According to GFN1-xTB (tight binding), NiCo2RuSi8 (P2/m, #10) (-0.5% equibiaxial strain in (001)) has a volume of 14.5 Å³ per atom.
At the MACE-MPA-0 (machine-learned potential) level, GaIn3S6 (R3, #146) shows a formation energy of -0.50 eV per atom.
At the DFT-PBEsol level, CdZnTe2 (R-3m) shows a formation energy of -0.20 eV per atom.
At the PET-OMAD-S (machine-learned potential) level, Ge3Si5C4 (Pm, #6) (-1.6% equibiaxial strain in (100)) shows an energy relative to the unstrained cell of 4.503 meV/atom and a mean in-plane stress, positive in tension of -3.425 GPa.
At the MACE-MPA-0 (machine-learned potential) level, Zr5Hf3N8 (P3m1, #156) shows an elastic constant C44 of 120.8 GPa, a Poisson's ratio (Hill average) of 0.252, a longitudinal speed of sound in a polycrystal of 6.793 km/s, a transverse speed of sound in a polycrystal of 3.913 km/s and an elastic Debye temperature of 564.5 K.
According to DFT-PBEsol, SnGeO4 (Cmmm, #65) (under 2.5 GPa pressure) has a longest distance from Ge to its first shell of neighbours of 1.939 Å and a change in volume of -1.134 %.
At the DFT-PBE level, Hf2SrBaO6 (P4/mmm, #123) (P4/mmm ordering, 33% unlike pairs) shows a density of 7.710 g/cm³ and a mean distance to the nearest neighbour of 2.253 Å.
At the DFT (LDA) level, Nb2O5 (Pmm2, #25) (+0.5% equibiaxial strain in (010)) shows an electron effective mass of 0.55 electron masses. In the lab, unstrained Nb2O5 (phase not stated) shows an electron mass of 3 m_e (density-of-states).
According to DFT (r2SCAN), ZnHg3Cd2Te6 (P3m1, #156) (P3m1 ordering, 20% unlike pairs) has a lattice constant a of 4.595 Å, a lattice constant c of 22.51 Å, a density of 6.687 g/cm³ and a mean distance to the nearest neighbour of 2.793 Å.
At the DFT-PBEsol level, AgMo (Cmmm, #65) (uniaxial strain ε = -3% along [100]) shows a longest distance from Ag to its first shell of neighbours of 3.252 Å.
At the GFN1-xTB (tight binding) level, NiCo3RuSi10 (Cm, #8) (under 12 GPa pressure) shows a volume of 13.4 Å³ per atom.
At the hybrid DFT (HSE06) level, ScN (P63mc, #186) (lattice fixed to that of GaN) shows a theoretical band gap of 4.15 eV. Measurements on unstrained ScN (Fm-3m) find a band gap of 0.9 eV.